With PBEsol on rescaled r2SCAN geometries, we obtain for S trapped at a vacancy of Nb in NbAl3 [I4/mmm] (S next to 8 Al) (remark: not checked against measurements) an E$_b$ of interstitial S to the vacancy (no ZPE, E$_b$ > 0 for attraction) of 4.02 eV and an E$_b$(S–vacancy) for interstitial S (positive = bound, incl. r²SCAN ZPE) of 4.05 eV.
Calculations on S trapped at a vacancy of Al in AuAl2 [Fm-3m] (S next to 4 Au and 6 Al) with r2SCAN+rVV10 on rescaled r2SCAN geometries (remark: not checked against measurements; the lowest interstitial has a host atom off its site, which may take a high barrier to reach; in the undisturbed crystal it would dissolve less, bind to vacancies more strongly and perhaps move faster) yield an E$_b$ of interstitial S to the vacancy (no ZPE, E$_b$ > 0 for attraction) of 2.06 eV and an E$_b$(S–vacancy) for interstitial S (positive = bound, incl. r²SCAN ZPE) of 2.07 eV.
With RPBE on rescaled r2SCAN geometries, we obtain for S at a vacancy trap on the Co sublattice of cubic cobalt monosilicide [P2$_1$3] (3 Co and 5 Si around the sulfur atom) (remark: not checked against measurements; the small cell strains the interstitial, raising its energy) an E$_b$ of interstitial S to the vacancy (no ZPE, E$_b$ > 0 for attraction) of 2.98 eV and an E$_b$(S–vacancy) for interstitial S (positive = bound, incl. r²SCAN ZPE) of 3.01 eV.
Calculations on S at a vacancy trap on the Ti sublattice of tetragonal titanium trialuminide [I4/mmm] (S coordinated by 3 Ti and 9 Al, one Al displaced from its lattice site onto the Ti sublattice) with PBEsol on rescaled r2SCAN geometries (remark: not checked against measurements) yield an E$_b$ of interstitial S to the vacancy (no ZPE, E$_b$ > 0 for attraction) of 2.59 eV and an E$_b$(S–vacancy) for interstitial S (positive = bound, incl. r²SCAN ZPE) of 2.62 eV.
With r2SCAN+rVV10 on rescaled r2SCAN geometries, we obtain for S at a vacancy trap on the Rh sublattice of cubic rhodium aluminide [Pm-3m] (8 Al and 5 Rh around the sulfur atom) (remark: not checked against measurements; the small cell strains the interstitial, raising its energy) an E$_b$ of interstitial S to the vacancy (no ZPE, E$_b$ > 0 for attraction) of 3.78 eV and an E$_b$(S–vacancy) for interstitial S (positive = bound, incl. r²SCAN ZPE) of 3.83 eV.